MgZn5Se4Te2 [P31m] was studied in hybrid DFT (HSE06), where its average volume per atom equals 25.6 Å^3/atom. Within DFT (PBEsol), CeRu2CP [Cmcm] (+1.5% biaxial strain in the (001) plane) is found to have an average volume per atom of 14.9 Å^3/atom. C15 CaPt2 was studied in DFT-LDA, where its average volume per atom equals 17.8 Å^3/atom. Within r2SCAN+D3(BJ), NbOI2 [#12] is found to have an average volume per atom of 27.0 Å^3/atom. Ba5Ga [#123] was studied in optPBE-vdW, where its average volume per atom equals 52.0 Å^3/atom. Within PET-OMat-S (machine-learned potential), BaMgAg2V2O8 [#147] (uniaxial strain ∥ [0001]: +1.6%) is found to have an average volume per atom of 14.4 Å^3/atom. Within MACE-MPA-0 (machine-learned potential), MgZnO2 [#122] (ε_biax = -0.75% in the (001) plane) is found to have an average volume per atom of 12.2 Å^3/atom. Within r2SCAN+rVV10, Bi2SSe2 [#160] is found to have an average volume per atom of 28.1 Å^3/atom. Hf3Nb3Pt2 [#25] (uniaxial strain ∥ [010]: -1.5%) was studied in DFT (r2SCAN), where its average volume per atom equals 18.1 Å^3/atom. Within DFT (PBEsol), FeAu4PdSb [#123] (remark: not the ground state) is found to have an average volume per atom of 18.1 Å^3/atom. Within DFT (r2SCAN), Hg2Cd4S3Se3 [#156] (ε_biax = +1.6% in the (0001) plane) is found to have an average volume per atom of 27.9 Å^3/atom. Within DFT (r2SCAN), PtAl5 [#164] is found to have an average volume per atom of 15.7 Å^3/atom.